DFT results

Q: What does r²SCAN+rVV10 give for the reaction [C6H6N]* + AlMe2(OiPr) → Me* + [C6H6N]AlMe(OiPr) (AlMe2(OiPr) = isopropoxodimethylaluminium) at a full inhibitor layer of aniline (bound by aniline + OH* → C6H6N* + H2O; 4.5 per nm²) on amorphous Al₂O₃ surface with an OH density of 7.2 nm⁻² (1.11 nm² cell) (remark: an unconfirmed saddle; one patch of a glass that a learned potential made; the slab has a lower form)?
A: The reacting Al-N distance at the transition state (shorter of two) is 1.99 Å, the reacting Al-N distance at the transition state (longer of two) is 2.09 Å, the reacting C-Al distance at the transition state (shorter of two) is 2.08 Å and the reacting C-Al distance at the transition state (longer of two) is 2.45 Å.